## Na4TeO5 (I4, tetragonal), keeping the Ag4TeO5 lattice
HISS results
calculated energy gap: 4.30 eV

## PdPtSn2S6 (Cm, monoclinic)
HSE06 results
calculated minimum vertical band gap: 2.328 eV